Crystal	Case	Theory	Remark	Log10 of the equilibrium fractional coverage by the intact molecule, ignoring reactions (250 °C)
amorphous HfO2 surface with an OH density of 6.7 nm⁻²	HfCl4 adsorbed on a full inhibitor layer of butylphosphonic acid (bound by BuPO3H2 + OH* → PC4H10O3* + H2O; 3.3 per nm²), less one molecule per cell,, 1.19 nm² cell, gas at 10 Pa	transition-state theory on ωB97M-V//r2SCAN+rVV10	not checked against measurements; one patch of a glass that a learned potential made; with estimated vibrations	0.0